DFT results

BaTlSb (P63mc) was studied in rMS-RPBEl (remark: doubtful: it includes the strain energy of another functional's geometry), where its energy of formation equals -0.7 eV per atom.

Within HSE06, the (010) face of orthorhombic HfTi2N2 (Immm, orthorhombic) (thickness t = 8.2 Å) is found to have a density of states within about 0.2 eV of the Fermi level of 0.349 states/eV per atom.

La4Ag3Zn (P4/mmm) was studied in PBEsol, where its density of states within about 0.4 eV of the Fermi level equals 1.035 states/eV per atom.

Mg2Pt3Pd8 (P-1) was studied in r2SCAN+SOC, where its density of states within about 0.4 eV of the Fermi level equals 0.999 states/eV per atom.